Crystal & Space group & Case & Method & Result & measured \\
\hline
tetragonal NiSi & I4/mcm & non-spin-polarized & DFT-r2SCAN & density 4.50 g/cm³; cohesive energy 4.86 eV/atom; states at Fermi level 0.27 per eV per atom & NiSi (orthorhombic, Pnma): density 5.92 g/cm³ (theoretical density) \\
orthorhombic Pb$_3$O$_2$(TeO$_3$) & Cmc2$_1$ & - & DFT-PBE & density 7.53 g/cm³; energy above competing phases 19 meV/atom; cohesive energy 4.07 eV/atom & Pb3O2(TeO3) (cubic): density 6.48 g/cm³ (powder) \\